At the optB88-vdW level, a neutral Ti-on-Nb antisite in TiNb2Ru4Al (R-3m) (32-atom cell) shows a density of states within about 0.4 eV of the Fermi level of 0.520 states/eV per atom. According to MS1, Br substituting for O (3-fold site) in SrCuO2 (Cmcm) (1 in 16) has a density of states within about 0.4 eV of the Fermi level of 0.190 states/eV per atom. According to hybrid DFT (HSE06), platinum-site vanadium in Pt2Al3 (P-3m1) (sublattice concentration 1/18) has a density of states within about 0.4 eV of the Fermi level of 0.185 states/eV per atom, a spin polarisation near the Fermi level of 7.50 %, a net spin moment of the cell of 3.993 μB and a largest spin moment on one atom of 2.831 μB. According to HSE12s, neutral boron in an interstitial position in Hf4CuGa (P4/mcc) (calculated in a cell of 24 atoms) has a density of states within about 0.4 eV of the Fermi level of 0.753 states/eV per atom. At the WC level, tungsten-site lanthanum in WAl5 (P6322) (x_La = 25%) shows a density of states within about 0.4 eV of the Fermi level of 0.312 states/eV per atom. At the AM05 level, niobium-site tantalum in Hf2NbSb (P4/mmm) (sublattice concentration 1/8) shows a density of states within about 0.4 eV of the Fermi level of 0.686 states/eV per atom. At the HSE06+D3(BJ) level, Zr3Se2Te4 (P-3m1) shows a density of states within about 0.4 eV of the Fermi level of 0.176 states/eV per atom. According to HSE12s, Ta2Co3Ni3Al4 (I4/mmm) has a density of states within about 0.4 eV of the Fermi level of 0.399 states/eV per atom. According to DFT-LDA, Bi substituting for Mg (11-fold site) in Mg9Si5 (P63/m) (1 in 18) has a density of states within about 0.4 eV of the Fermi level of 0.193 states/eV per atom. At the DFT (r2SCAN) level, a neutral tin vacancy in Cu4In3Sn (Pmm2) (calculated in a cell of 32 atoms) shows a density of states within about 0.4 eV of the Fermi level of 0.316 states/eV per atom. According to DFT-LDA, neutral antisite bismuth on the nickel sublattice in NiBiSe (P213) (calculated in a cell of 24 atoms) has a density of states within about 0.4 eV of the Fermi level of 0.449 states/eV per atom. At the DFT (r2SCAN) level, oxygen-site fluorine (site 4 of 4) in Ba2Nb5O9 (P4/mmm) (sublattice concentration 1/18) shows a density of states within about 0.4 eV of the Fermi level of 0.232 states/eV per atom. At the DFT (r2SCAN) level, V6GaRh (Pm-3) shows a density of states within about 0.4 eV of the Fermi level of 1.016 states/eV per atom. According to r2SCAN+SOC, a neutral silicon vacancy (site 1 of 2) in NaPd3Si2 (Imm2) (calculated in a cell of 36 atoms) has a density of states within about 0.4 eV of the Fermi level of 0.267 states/eV per atom. At the DFT (r2SCAN) level, platinum-site hafnium in α-diplatinum silicide (sublattice concentration 1/16) shows a density of states within about 0.4 eV of the Fermi level of 0.355 states/eV per atom. At the DFT (PBEsol) level, In12GaSn3 (P4/mmm) (remark: doubtful) shows a density of states within about 0.4 eV of the Fermi level of 0.497 states/eV per atom.